Simulation summary

compound, space group, expt., functional, result
Ti3O2N2H, "P-3m1, No. 164", -, DFT (PBE), D_calc 4.57 g/cm3; cohesive energy (E_coh) 6.31 eV per atom; total DOS at the Fermi energy 0.43 per eV per atom
RbH2PO4, P21/c, RbH2PO4 (I-42d): density = 2.805 g/cm³ (single crystal), DFT (r2SCAN), D_calc 3.94 g/cm3; energy above the lowest-energy combination of other phases 497 meV/atom; cohesive energy (E_coh) 3.98 eV per atom
CuGd2P2, "P6_3/mmc, No. 194", -, DFT (r2SCAN), D_calc 7.32 g/cm3; energy above the lowest-energy combination of other phases 32 meV/atom; cohesive energy (E_coh) 5.14 eV per atom; total DOS at the Fermi energy 0.29 per eV per atom
In3RbS4, "I422, No. 97", -, r²SCAN+rVV10, D_calc 4.50 g/cm3; energy above the lowest-energy combination of other phases 90 meV/atom; cohesive energy (E_coh) 3.49 eV per atom